Simulation summary

Formula & Space group & Theory & Heat of formation [eV atom⁻¹] & experiment \\
\hline
ZnAg₂SiTe₄ & I4̄ & HSE06 hybrid DFT & -0.3 & - \\
hexagonal calcium monoaluminate & - & r2SCAN meta-GGA & -3.3 & CaAl2O4 (orthorhombic): formation enthalpy -2326 kJ/mol \\
intermetallic YCu₄Be & P6̄m2 & r2SCAN meta-GGA & -0.2 & - \\
intermetallic BaAu₄Cd₄ & P4₂/nmc & r2SCAN+rVV10 & -0.4 & - \\
titanium tin nitride Ti₂SnN & P6₃/mmc & r2SCAN meta-GGA & -1.1 & - \\
strontium gallium arsenide SrGa₂As₂ & P2₁/c & r2SCAN+rVV10 & -0.8 & - \\
intermetallic AgCd₅ & Cm & r2SCAN meta-GGA & 0.0 & - \\
langasite-type ZrGa₅La₃O₁₄ & - & r2SCAN meta-GGA & -2.9 & - \\
YNi2Ge2 & I4/mmm & r2SCAN+rVV10 & -0.7 & - \\
olivine lithium iron(II) arsenate & Pnma & r2SCAN+U & -1.8 & - \\
iron nickel arsenide FeNiAs & Pm & r2SCAN meta-GGA & -0.1 & - \\
intermetallic Sr₂Cu₁₅Zn₂ & R3̄m & r2SCAN meta-GGA & 0.0 & - \\
barium bismuth oxide Ba₆Bi₆O₁₇ & Immm & r2SCAN meta-GGA & -2.0 & - \\
orthorhombic perovskite bismuth indate & Pna2₁ & r2SCANh & -1.5 & - \\
Zr₃SiO₈ & I4̄2m & HSE06 hybrid DFT & -3.4 & - \\
PZT 75/25 & Pm & r2SCAN meta-GGA & -2.7 & - \\